Q: What does DFT (r2SCAN) give for the (100) surface of YPt2Si (space group Pnma) (3.6 Å film)?
A: The surface formation energy is 1.7 J/m^2.

Task: estimate the DFT (LDA) result for an Al3CoSc3Sn2(10-10) slab (space group P-62m, No. 189) (t_film = 6.0 Å) (remark: doubtful: it includes the strain energy of another functional's geometry).
Answer: surface formation energy 1.3 J/m^2

Task: estimate the DFT (LDA) result for a pyrite-type iron ditelluride(001) slab (t_film = 12.4 Å).
Answer: surface formation energy 1.1 J/m^2

Q: What does DFT (r2SCAN) give for an AsCuGa2Se2(010) slab (space group Cmc2_1, No. 36) (t_film = 3.4 Å)?
A: The surface formation energy is 0.3 J/m^2.

Task: estimate the DFT-PBEsol result for the (110) surface of Cs2WBr6 (space group Fm-3m) (11.2 Å film).
Answer: surface formation energy 0.1 J/m^2

Task: estimate the PET-OMat-S (machine-learned potential) result for a KLiO(001) slab (space group Cmce, No. 64) (t_film = 9.6 Å).
Answer: surface formation energy 0.7 J/m^2

Q: What does HISS give for a GaMgRu(100) slab (space group Amm2, No. 38) (t_film = 6.3 Å) (remark: doubtful: it includes the strain energy of another functional's geometry)?
A: The surface formation energy is 1.5 J/m^2.

Q: What does DFT-PBEsol give for an Au2Sb(0001) slab (space group P6_3/mmc, No. 194) (t_film = 12.8 Å)?
A: The surface formation energy is 1.3 J/m^2.

Task: estimate the SevenNet-0 (machine-learned potential) result for a La5P4S(001) slab (space group I4/mmm, No. 139) (t_film = 14.9 Å).
Answer: surface formation energy 0.6 J/m^2

Q: What does DFT (r2SCAN) give for a CGeSi2(010) slab (space group C2/m, No. 12) (t_film = 7.0 Å) (remark: doubtful: it includes the strain energy of another functional's geometry)?
A: The surface formation energy is 0.8 J/m^2.

Q: What does PET-OMat-S (machine-learned potential) give for an Al3Cu2Ni2(11-20) slab (space group R3m, No. 160) (t_film = 6.7 Å)?
A: The surface formation energy is 1.4 J/m^2.

Task: estimate the PET-OMat-S (machine-learned potential) result for a C2Ta3(10-11) slab (space group R-3c, No. 167) (t_film = 9.0 Å).
Answer: surface formation energy 3.2 J/m^2

Task: estimate the DFT (r2SCAN) result for a (110) slab of TaO2 (tantalum dioxide) (space group I4_1/a, No. 88) (t_film = 6.8 Å).
Answer: surface formation energy 1.0 J/m^2

Task: estimate the DFT (r2SCAN) result for a (001) slab of YbBr2 (ytterbium(II) bromide) (space group Pnnm, No. 58) (t_film = 10.6 Å).
Answer: surface formation energy 0.5 J/m^2

Task: estimate the SOGGA result for an Au2PtY(100) slab (space group I4/mmm, No. 139) (t_film = 8.1 Å) (remark: doubtful: it includes the strain energy of another functional's geometry).
Answer: surface formation energy 1.7 J/m^2

Q: What does EAM (force field) give for an AlFe2Pd8(100) slab (space group C2/m, No. 12) (t_film = 19.8 Å)?
A: The surface formation energy is 1.9 J/m^2.

Task: estimate the HSE12s result for the (100) surface of TiNbSi4 (space group C2/m) (20.4 Å film) (remark: doubtful: it includes the strain energy of another functional's geometry).
Answer: surface formation energy 1.7 J/m^2

Q: What does r2SCAN+D3(BJ) give for a LuO2Rb(11-20) slab (space group P6_3/mmc, No. 194) (t_film = 8.5 Å)?
A: The surface formation energy is 1.2 J/m^2.

Task: estimate the hybrid DFT (HSE06) result for a MnTi2Zr(110) slab (space group P4/mmm, No. 123) (t_film = 6.4 Å) (remark: doubtful: it includes the strain energy of another functional's geometry).
Answer: surface formation energy 2.1 J/m^2

Task: estimate the DFT-PBEsol result for an IrV3Zr2(10-10) slab (space group P6_3/mmc, No. 194) (t_film = 8.9 Å).
Answer: surface formation energy 2.6 J/m^2

Task: estimate the DFT (r2SCAN) result for the (100) surface of Ti2PdSi2 (space group P4/mbm) (9.3 Å film).
Answer: surface formation energy 2.2 J/m^2

Q: What does BEEF-vdW give for an Au3Mg2Y3Zn(010) slab (space group Amm2, No. 38) (t_film = 6.5 Å) (remark: doubtful: it includes the strain energy of another functional's geometry)?
A: The surface formation energy is 1.2 J/m^2.

Q: What does DFT (r2SCAN) give for an AgAsNa2S4(100) slab (space group I-4, No. 82) (t_film = 7.0 Å)?
A: The surface formation energy is 0.2 J/m^2.

Task: estimate the DFT (r2SCAN) result for a Cs2SbTl(100) slab (space group Imm2, No. 44) (t_film = 6.9 Å).
Answer: surface formation energy 0.3 J/m^2

Q: What does hybrid DFT (HSE06) give for an AgLa2NiZn(010) slab (space group P2_1/m, No. 11) (t_film = 4.5 Å) (remark: doubtful: it includes the strain energy of another functional's geometry)?
A: The surface formation energy is 1.0 J/m^2.

Task: estimate the HISS result for a HfO6PbSr2(010) slab (space group P2_1/c, No. 14) (t_film = 8.8 Å) (remark: doubtful: it includes the strain energy of another functional's geometry).
Answer: surface formation energy 1.3 J/m^2

Task: estimate the r2SCAN+D3(BJ)-ATM result for a (10-11) slab of AlB2 (aluminum diboride) (space group P6/mmm, No. 191) (t_film = 6.1 Å).
Answer: surface formation energy 2.0 J/m^2

Q: What does DFT (LDA) give for a Cl3Li6N(11-20) slab (space group P-3m1, No. 164) (t_film = 3.6 Å) (remark: doubtful: it includes the strain energy of another functional's geometry)?
A: The surface formation energy is 0.4 J/m^2.

Q: What does PET-OMat-S (machine-learned potential) give for a Cu2MgMnS4(100) slab (space group I-42m, No. 121) (t_film = 5.3 Å)?
A: The surface formation energy is 0.8 J/m^2.

Task: estimate the MACE-MPA-0 (machine-learned potential) result for the (001) surface of NpS (space group Fm-3m) (5.4 Å film).
Answer: surface formation energy 0.8 J/m^2

Task: estimate the HISS result for a BiC2SnY4(11-20) slab (space group P-6m2, No. 187) (t_film = 3.6 Å) (remark: doubtful: it includes the strain energy of another functional's geometry).
Answer: surface formation energy 0.9 J/m^2

Q: What does MACE-MPA-0 (machine-learned potential) give for a Ni2PtZr2(100) slab (space group P4/mbm, No. 127) (t_film = 10.3 Å)?
A: The surface formation energy is 1.8 J/m^2.